DFT results

| Formula | Space group | System | Method | Result |
|---|---|---|---|---|
| C2SiTa | P3m1, no. 156 | 12% unlike-species pairs, P3m1 ordering | PBE | density of states within about 0.4 eV of the Fermi level 0.237 states/eV per atom; energy relative to the P3m1 order with 25% unlike pairs -46.49 meV/atom |
| Mn3NPt | R-3m, no. 166 | +3% (10-10) biaxial strain | LDA | density of states within about 0.4 eV of the Fermi level 1.200 states/eV per atom; largest spin moment on one atom 2.172 μB |
| Co7CuTa4 | C2/m, no. 12 | +0.5% (100) biaxial strain | PBEsol | density of states within about 0.4 eV of the Fermi level 1.349 states/eV per atom; energy relative to the unstrained cell 0.859 meV/atom; mean in-plane stress, positive in tension 2.484 GPa |
| pyrite-type platinum dibismuthide | Pa-3, no. 205 | - | LDA | density of states within about 0.4 eV of the Fermi level 0.338 states/eV per atom |